DFT results

Formula	Space group	System	Method	Conduction-band effective mass [mₑ]
ordered W0.5Mo0.5O3	-	isolated sheet, +1.5% uniaxial strain along a shortest lattice vector	GGA-PBE	0.51
ordered Hf0.4Ti0.6O2	R-3m, rhombohedral	-	GGA-PBE	1.66